DFT results

FeAg3 (Pm-3m)
functional: WC
remark: not the ground state
elastic Debye temperature: 158.1 K

AgCuGeTe₄Zn (I4̄, tetragonal)
functional: SevenNet-0 (machine-learned potential)
remark: without LO-TO splitting
highest zone-center phonon: 183 cm⁻¹

S₂Se₂SnZn₃ (Cmm2, orthorhombic)
functional: PBEsol
lowest optical phonon at the zone centre (negative if imaginary): 37.27 cm⁻¹
mean electronic relative permittivity: 8.916
long-wavelength refractive index (mean over directions): 2.986

AlIn₃N₃P (P3m1, trigonal)
functional: r2SCAN+D3(BJ)
density of states within about 0.2 eV of the Fermi level: 0.075 states/eV per atom

O₇SiSr₃Ti (I4mm, tetragonal)
functional: PBEsol
lowest optical phonon at the zone centre (negative if imaginary): 62.64 cm⁻¹
mean electronic relative permittivity: 4.702
long-wavelength refractive index (mean over directions): 2.168
birefringence (extraordinary less ordinary index): -0.080

CrNi₆P (P4/mmm, tetragonal)
functional: MVS
remark: doubtful: the cells may be in different spin or electronic states, so their differences needn't come from the stated change
magnetic moment: 0.77 μB per atom

TiS2 (C2/m)
functional: LDA
density of states within about 0.4 eV of the Fermi level: 0.257 states/eV per atom

Hg₄Se₅Sn (R3̄m, rhombohedral)
functional: r²SCAN
remark: doubtful
density of states within about 0.2 eV of the Fermi level: 0.261 states/eV per atom